r²SCAN+D3(BJ) gives ZrSn4S4Se6 (#156) an onset of strong absorption (10 per μm) of 2.028 eV, a reflectance at 589 nm of 32.87 %, a refractive index at 589 nm of 3.594, an extinction coefficient at 589 nm of 0.557, a refractive index at 193 nm of 2.139 and an extinction coefficient at 193 nm of 2.586.

r²SCAN+rVV10 gives H-phase Ti2AlC (under biaxial strain of +4.5% in the (10-10) plane) a computed band gap of 0.0 eV. Measurements on unstrained Ti2AlC (MAX phase, P63/mmc) find a band gap of 0 eV (a metal, no gap).

BEEF-vdW predicts that C12H36Cl12O6S6Tc3 (#2) has a computed band gap of 1.2 eV.

LAK predicts that PdIn2F5 (#123) has a density of states within about 0.2 eV of the Fermi level of 0.069 states/eV per atom.